First-principles data

According to r2SCANh, ordered Al2CTe0.125S0.875 (space group I-4) has a magnetic moment of 0.00 μB/atom.
According to HSE06+D3, ordered Ga0.5Al0.5Sb (space group P-4m2) has a magnetic moment of 0.00 μB/atom.